Computed values

A vacancy on the In sublattice in IGZO in P2/m (Ga and Zn ordered in rows, charge 0, spin 1/2, on the In site with 6 O at a mean 2.19 Å, about C1 symmetry) was studied in HSE (remark: the state is in doubt), where its net spin on all the Ga atoms equals 0.00 electrons, its net spin on all the In atoms equals 0.00 electrons, its net spin on all the O atoms equals 1.00 electrons and its net spin on all the Zn atoms equals 0.00 electrons.